Simulation summary

r2SCAN predicts that Mg14AlBi (Amm2) has an ω_p of 5.03 eV, a Fermi-surface rms average of v_F of 7.81 ×10⁵ m/s, an interconnect figure of merit ρλ of 16.0 ×10⁻¹⁶ Ω m², a min. plasma freq. of 4.92 eV, a maximum plasma frequency of 5.12 eV and a best-axis ρλ of 15.5 ×10⁻¹⁶ Ω m².
r2SCAN predicts that La21Fe8C12Bi7 (Fm-3m) has an ω_p of 0.76 eV, a Fermi-surface rms average of v_F of 1.08 ×10⁵ m/s and an interconnect figure of merit ρλ of 99.3 ×10⁻¹⁶ Ω m².
r2SCAN predicts that SrZn6Al4 (P-6m2) has an ω_p of 5.07 eV, a Fermi-surface rms average of v_F of 8.03 ×10⁵ m/s, an interconnect figure of merit ρλ of 16.4 ×10⁻¹⁶ Ω m², a min. plasma freq. of 4.67 eV, a maximum plasma frequency of 5.80 eV and a best-axis ρλ of 12.7 ×10⁻¹⁶ Ω m².
r2SCAN gives Sr3MgPd8 (R3m) an ω_p of 3.25 eV, a Fermi-surface rms average of v_F of 3.65 ×10⁵ m/s, an interconnect figure of merit ρλ of 18.0 ×10⁻¹⁶ Ω m², a min. plasma freq. of 3.19 eV, a maximum plasma frequency of 3.28 eV and a best-axis ρλ of 17.6 ×10⁻¹⁶ Ω m².
r2SCAN gives BaSr3Mg8 (R3m) an ω_p of 3.46 eV, a Fermi-surface rms average of v_F of 4.17 ×10⁵ m/s, an interconnect figure of merit ρλ of 19.4 ×10⁻¹⁶ Ω m², a min. plasma freq. of 3.36 eV, a maximum plasma frequency of 3.50 eV and a best-axis ρλ of 18.8 ×10⁻¹⁶ Ω m².
r2SCAN predicts that BaSr2RuO6 (P2_1/c) has an ω_p of 0.36 eV, a Fermi-surface rms average of v_F of 0.55 ×10⁵ m/s, an interconnect figure of merit ρλ of 226 ×10⁻¹⁶ Ω m², a min. plasma freq. of 0.35 eV, a maximum plasma frequency of 0.38 eV and a best-axis ρλ of 209 ×10⁻¹⁶ Ω m².
r2SCAN gives SrAl2Si2 (P-3m1) an ω_p of 1.19 eV, a Fermi-surface rms average of v_F of 3.88 ×10⁵ m/s, an interconnect figure of merit ρλ of 143 ×10⁻¹⁶ Ω m², a min. plasma freq. of 0.71 eV, a maximum plasma frequency of 1.37 eV and a best-axis ρλ of 113 ×10⁻¹⁶ Ω m².
r2SCAN predicts that Sc3RhGa2AlGe2 (Amm2) has an ω_p of 2.73 eV, a Fermi-surface rms average of v_F of 4.19 ×10⁵ m/s, an interconnect figure of merit ρλ of 28.9 ×10⁻¹⁶ Ω m², a min. plasma freq. of 2.66 eV, a maximum plasma frequency of 2.88 eV and a best-axis ρλ of 22.8 ×10⁻¹⁶ Ω m².
r2SCAN predicts that PuTc4As2 (Cmmm) has an ω_p of 1.31 eV, a Fermi-surface rms average of v_F of 2.16 ×10⁵ m/s, an interconnect figure of merit ρλ of 66.9 ×10⁻¹⁶ Ω m², a min. plasma freq. of 0.75 eV, a maximum plasma frequency of 1.55 eV and a best-axis ρλ of 48.6 ×10⁻¹⁶ Ω m².
r2SCAN predicts that NiPt3Ga (Cmcm) has an ω_p of 4.88 eV, a Fermi-surface rms average of v_F of 4.70 ×10⁵ m/s, an interconnect figure of merit ρλ of 12.3 ×10⁻¹⁶ Ω m², a min. plasma freq. of 4.27 eV, a maximum plasma frequency of 5.26 eV and a best-axis ρλ of 10.4 ×10⁻¹⁶ Ω m².
r2SCAN gives Nb2RuPd (P4/mmm) an ω_p of 5.47 eV, a Fermi-surface rms average of v_F of 5.36 ×10⁵ m/s, an interconnect figure of merit ρλ of 9.44 ×10⁻¹⁶ Ω m², a min. plasma freq. of 3.88 eV, a maximum plasma frequency of 6.11 eV and a best-axis ρλ of 7.48 ×10⁻¹⁶ Ω m².
r2SCAN predicts that Pd4Pt3Cu2 (C2/m) has an ω_p of 4.31 eV, a Fermi-surface rms average of v_F of 3.10 ×10⁵ m/s, an interconnect figure of merit ρλ of 10.3 ×10⁻¹⁶ Ω m², a min. plasma freq. of 3.55 eV, a maximum plasma frequency of 4.67 eV and a best-axis ρλ of 8.82 ×10⁻¹⁶ Ω m².
r2SCAN gives MgIr4Ga3 (R-3m) an ω_p of 5.35 eV, a Fermi-surface rms average of v_F of 10.3 ×10⁵ m/s, an interconnect figure of merit ρλ of 18.3 ×10⁻¹⁶ Ω m², a min. plasma freq. of 4.91 eV, a maximum plasma frequency of 5.55 eV and a best-axis ρλ of 17.1 ×10⁻¹⁶ Ω m².
r2SCAN predicts that SmZn2Al2 (I4/mmm) has an ω_p of 4.85 eV, a Fermi-surface rms average of v_F of 7.90 ×10⁵ m/s, an interconnect figure of merit ρλ of 17.9 ×10⁻¹⁶ Ω m², a min. plasma freq. of 3.69 eV, a maximum plasma frequency of 5.34 eV and a best-axis ρλ of 15.9 ×10⁻¹⁶ Ω m².
r2SCAN predicts that NbPdGa2 (P4/mmm) has an ω_p of 5.12 eV, a Fermi-surface rms average of v_F of 6.04 ×10⁵ m/s, an interconnect figure of merit ρλ of 12.4 ×10⁻¹⁶ Ω m², a min. plasma freq. of 5.08 eV, a maximum plasma frequency of 5.14 eV and a best-axis ρλ of 12.3 ×10⁻¹⁶ Ω m².
r2SCAN gives Ru2GaSn (P4/mmm) an ω_p of 6.06 eV, a Fermi-surface rms average of v_F of 7.92 ×10⁵ m/s, an interconnect figure of merit ρλ of 11.4 ×10⁻¹⁶ Ω m², a min. plasma freq. of 6.03 eV, a maximum plasma frequency of 6.13 eV and a best-axis ρλ of 11.2 ×10⁻¹⁶ Ω m².
r2SCAN predicts that CaPd2Si2 (I4/mmm) has an ω_p of 5.30 eV, a Fermi-surface rms average of v_F of 6.07 ×10⁵ m/s, an interconnect figure of merit ρλ of 11.2 ×10⁻¹⁶ Ω m², a min. plasma freq. of 5.17 eV, a maximum plasma frequency of 5.54 eV and a best-axis ρλ of 11.0 ×10⁻¹⁶ Ω m².
r2SCAN gives La2Mg4CuAu (Amm2) an ω_p of 3.43 eV, a Fermi-surface rms average of v_F of 4.41 ×10⁵ m/s, an interconnect figure of merit ρλ of 19.3 ×10⁻¹⁶ Ω m², a min. plasma freq. of 3.14 eV, a maximum plasma frequency of 3.92 eV and a best-axis ρλ of 15.2 ×10⁻¹⁶ Ω m².
r2SCAN predicts that Sr2Rh2Cu15 (R-3m) has an ω_p of 3.34 eV, a Fermi-surface rms average of v_F of 3.48 ×10⁵ m/s, an interconnect figure of merit ρλ of 17.4 ×10⁻¹⁶ Ω m², a min. plasma freq. of 3.06 eV, a maximum plasma frequency of 3.84 eV and a best-axis ρλ of 13.8 ×10⁻¹⁶ Ω m².
r2SCAN predicts that Ca2RhIrN2 (Pmmm) has an ω_p of 5.58 eV, a Fermi-surface rms average of v_F of 7.01 ×10⁵ m/s, an interconnect figure of merit ρλ of 11.8 ×10⁻¹⁶ Ω m², a min. plasma freq. of 2.93 eV, a maximum plasma frequency of 6.76 eV and a best-axis ρλ of 8.82 ×10⁻¹⁶ Ω m².
r2SCAN gives La4RuSb (P2_1/m) an ω_p of 2.06 eV, a Fermi-surface rms average of v_F of 2.66 ×10⁵ m/s, an interconnect figure of merit ρλ of 32.8 ×10⁻¹⁶ Ω m², a min. plasma freq. of 1.72 eV, a maximum plasma frequency of 2.40 eV and a best-axis ρλ of 25.0 ×10⁻¹⁶ Ω m².
r2SCAN predicts that Sc2FeCo2 (Immm) has an ω_p of 3.06 eV, a Fermi-surface rms average of v_F of 2.98 ×10⁵ m/s, an interconnect figure of merit ρλ of 17.0 ×10⁻¹⁶ Ω m², a min. plasma freq. of 2.05 eV, a maximum plasma frequency of 3.78 eV and a best-axis ρλ of 11.4 ×10⁻¹⁶ Ω m².
r2SCAN predicts that TaNb4Rh5 (P4/mmm) has an ω_p of 6.97 eV, a Fermi-surface rms average of v_F of 6.12 ×10⁵ m/s, an interconnect figure of merit ρλ of 6.55 ×10⁻¹⁶ Ω m², a min. plasma freq. of 6.69 eV, a maximum plasma frequency of 7.11 eV and a best-axis ρλ of 6.07 ×10⁻¹⁶ Ω m².
r2SCAN+U gives Ba3Fe3O8 (Amm2) an ω_p of 0.20 eV, a Fermi-surface rms average of v_F of 0.70 ×10⁵ m/s, a min. plasma freq. of 0.01 eV, a maximum plasma frequency of 0.24 eV, a best-axis ρλ of 616 ×10⁻¹⁶ Ω m² and a current spin polarisation P of 100 %.